Computed values

## sapphire (aluminum oxide), Coᵢ, in the lowest-energy configuration along its migration path
DFT-HSE06 results
remark: the supercell may bias an open shell's anisotropy; not checked against measurements
minimum principal component of the elastic dipole tensor, charge state +3, Fermi level at the valence band maximum (positive for expansion): 5.9 eV
intermediate principal component of the defect elastic dipole in charge state +3, Fermi energy at the valence-band maximum, positive for a defect that expands the host: 5.9 eV
P_max(q = +3, EF = E_VBM), largest eigenvalue of the elastic dipole tensor (positive = expansion): 46.0 eV

## 4H-silicon carbide (space group P6₃mc, hexagonal), Al_Si-Mg_Si complex, charge-state-specific ground-state geometry
DFT-HSE06 results
remark: the pair may not be bound; not checked against measurements
minimum principal component of the elastic dipole tensor, charge state -2, Fermi level at the valence band maximum (positive for expansion): 12.5 eV
intermediate principal component of the defect elastic dipole in charge state -2, Fermi energy at the valence-band maximum, positive for a defect that expands the host: 17.0 eV
P_max(q = -2, EF = E_VBM), largest eigenvalue of the elastic dipole tensor (positive = expansion): 21.1 eV

## HfO2 (space group Pca21), La on Hf's site next to Y on Hf's site, in its lowest form at each charge
DD-r²SCAN results
remark: not checked against measurements
lowest principal value of the force dipole tensor at defect charge q = 0 (positive when it dilates the crystal): 23.4 eV
median of the three elastic dipole tensor eigenvalues for the defect with charge 0 (positive when the crystal tends to expand): 28.2 eV
P1 in the 0 charge state (elastic dipole principal values ordered P1 ≥ P2 ≥ P3, positive for dilatation of the crystal): 36.6 eV

## ZrSiO4 (space group I41/amd), La on Zr's site next to interstitial H, in its lowest form at each charge
DFT-r2SCAN results
remark: not checked against measurements
lowest principal value of the force dipole tensor at defect charge q = 0 (positive when it dilates the crystal): 22.8 eV
median of the three elastic dipole tensor eigenvalues for the defect with charge 0 (positive when the crystal tends to expand): 25.8 eV
P1 in the 0 charge state (elastic dipole principal values ordered P1 ≥ P2 ≥ P3, positive for dilatation of the crystal): 30.2 eV

## Ni (nickel), Nb_Ni-V_Ni complex, in the lowest-energy configuration along its migration path
RPBE results
remark: this method missed its lab check
lowest eigenvalue of the elastic dipole tensor (positive for lattice expansion): -0.6 eV
second-largest principal component of the elastic dipole tensor (positive if the defect expands the lattice): 2.6 eV
elastic dipole tensor, max. principal value (> 0 for expansion): 3.5 eV

## GaN (gallium nitride), Li_Ga-Hᵢ complex, charge-state-specific ground-state geometry
DD-r²SCAN results
remark: not checked against measurements
lowest principal value of the force dipole tensor at defect charge q = 0 (positive when it dilates the crystal): 4.5 eV
median of the three elastic dipole tensor eigenvalues for the defect with charge 0 (positive when the crystal tends to expand): 6.8 eV
P1 in the 0 charge state (elastic dipole principal values ordered P1 ≥ P2 ≥ P3, positive for dilatation of the crystal): 7.7 eV

## AlN (aluminum nitride), Be_Al-Be_Al complex, charge-state-specific ground-state geometry
DD-r²SCAN results
remark: not checked against measurements
minimum principal component of the elastic dipole tensor, charge state -1, Fermi level at the valence band maximum (positive for expansion): -10.6 eV
intermediate principal component of the defect elastic dipole in charge state -1, Fermi energy at the valence-band maximum, positive for a defect that expands the host: -6.1 eV
P_max(q = -1, EF = E_VBM), largest eigenvalue of the elastic dipole tensor (positive = expansion): -5.9 eV

## HfSiO₄ (hafnium silicate) (space group I4₁/amd, tetragonal), B_Si-Ti_Hf complex, charge-state-specific ground-state geometry
DD-r²SCAN results
remark: the pair may not be bound; the supercell may bias an open shell's anisotropy; not checked against measurements
minimum principal component of the elastic dipole tensor, charge state -2, Fermi level at the valence band maximum (positive for expansion): -12.5 eV
intermediate principal component of the defect elastic dipole in charge state -2, Fermi energy at the valence-band maximum, positive for a defect that expands the host: -8.5 eV
P_max(q = -2, EF = E_VBM), largest eigenvalue of the elastic dipole tensor (positive = expansion): -7.2 eV

## CuAu-type InGaAs₂, Pdᵢ, ordered phase of the alloy, lowest-energy point on the hopping path
DFT-r2SCAN results
remark: a rival form or path lies close; not checked against measurements
lowest principal value of the force dipole tensor at defect charge q = 0 (positive when it dilates the crystal): 1.9 eV
median of the three elastic dipole tensor eigenvalues for the defect with charge 0 (positive when the crystal tends to expand): 2.8 eV
P1 in the 0 charge state (elastic dipole principal values ordered P1 ≥ P2 ≥ P3, positive for dilatation of the crystal): 4.9 eV

## Si (silicon), Au_Si-Te_Si complex, charge-state-specific ground-state geometry
DFT-HSE06 results
remark: the spin is unsure
minimum principal component of the elastic dipole tensor, charge state +1, Fermi level at the valence band maximum (positive for expansion): -0.6 eV
intermediate principal component of the defect elastic dipole in charge state +1, Fermi energy at the valence-band maximum, positive for a defect that expands the host: 14.0 eV
P_max(q = +1, EF = E_VBM), largest eigenvalue of the elastic dipole tensor (positive = expansion): 15.6 eV

## low quartz (silica), Ga_Si-Liᵢ complex, charge-state-specific ground-state geometry
HSEsol results
remark: the supercell may bias an open shell's anisotropy; not checked against measurements
minimum principal component of the elastic dipole tensor, charge state +1, Fermi level at the valence band maximum (positive for expansion): -1.6 eV
intermediate principal component of the defect elastic dipole in charge state +1, Fermi energy at the valence-band maximum, positive for a defect that expands the host: 3.3 eV
P_max(q = +1, EF = E_VBM), largest eigenvalue of the elastic dipole tensor (positive = expansion): 5.3 eV

## baddeleyite (zirconium dioxide), Cl_O-Nb_Zr complex, charge-state-specific ground-state geometry
DD-r²SCAN results
remark: the supercell may bias an open shell's anisotropy; not checked against measurements
minimum principal component of the elastic dipole tensor, charge state -1, Fermi level at the valence band maximum (positive for expansion): 0.7 eV
intermediate principal component of the defect elastic dipole in charge state -1, Fermi energy at the valence-band maximum, positive for a defect that expands the host: 8.6 eV
P_max(q = -1, EF = E_VBM), largest eigenvalue of the elastic dipole tensor (positive = expansion): 17.1 eV